Simulation summary

ZnV2OTe2 (space group I-4m2)
functional: a test of r²SCAN+rVV10's magnetic order (no splitting calculated)
remark: not an altermagnet
average altermagnetic spin splitting (HSE06): 0.000 eV

Cs5Ca10Br2Cl2F21 (space group C2/m)
functional: r2SCAN meta-GGA
heat of formation: -3.73 eV/atom

Li4TaO4 (space group I4/m)
functional: r2SCAN meta-GGA
K0: 83 GPa

Ga2HfTaN5 (space group Pca21)
functional: r2SCAN meta-GGA
cell volume per atom: 11.5 Å^3/atom

Nb10V14GaSn7H2(012) slab (space group Pmmm)
functional: r2SCAN meta-GGA
γ_surf: 1.87 J m⁻²

PdTaBO6 (space group P-1)
functional: r2SCAN meta-GGA
magnetic moment per atom: 0.00 μB per atom

LiHg2GaS4 (space group I-4)
functional: r²SCAN+rVV10
G: 19 GPa
elastic modulus (E): 51 GPa

TiCr2Ir3 (space group P2/c)
functional: r2SCAN meta-GGA
maximum atomic magnetic moment μ_max: 2.67 Bohr magnetons
volume magnetization μ0M: 0.00 T
absolute spin polarisation at the Fermi level: 0.00 %
ferromagnetic stabilization energy relative to the lowest competing magnetic order: -237 meV per magnetic atom